Simulation summary

near-interface V_O at the 4H-SiC(11-20)/SiO2 interface, 4.9 Å into the amorphous SiO2 from interface 1, at a site bonded to 2 Si / DFT-HSE06 (remark: one site in one model) / net spin moment (charge state +1): 1 μB / shortest distance across the vacancy, Si-Si (charge state +1): 4.51 Å / largest Hirshfeld spin of one atom, on Si (charge state +1): 0.67 μB
an O vacancy near the interface of SiO2 on Si(001) under 1.5% biaxial tension, 2.7 Å into the amorphous SiO2 from interface 1, at a site bonded to 2 Si / DFT-HSE06 (remark: one site in one model) / net spin moment (charge state +1): 1 μB / shortest distance across the vacancy, Si-Si (charge state +1): 4.85 Å / largest Hirshfeld spin of one atom, on Si (charge state +1): 0.43 μB
O vacancy with added F near the amorphous SiO2/amorphous InGaZnO4 interface (model 2), 5.7 Å into the amorphous SiO2 from interface 2 / DFT-HSE06 (remark: one site in one model) / net spin moment (charge state +1): 0.00 μB / length of the F atom's shortest bond, to Si (charge state +1): 1.572 Å / intrinsic atomic orbital (IAO) charge of the F atom (charge state +1): -0.54 e
near-interfacial V_O defect with one N atom added, a-Al2O3 on a-InGaZnO4, 0.2 Å into the amorphous InGaZnO4 from interface 1 / DFT-HSE06 (remark: one site in one model) / net spin moment (charge state 0): 1 μB / length of the N atom's shortest bond, to Ga (charge state 0): 1.898 Å / intrinsic atomic orbital (IAO) charge of the N atom (charge state 0): -0.84 e / largest Hirshfeld spin of one atom, on N (charge state 0): 0.75 μB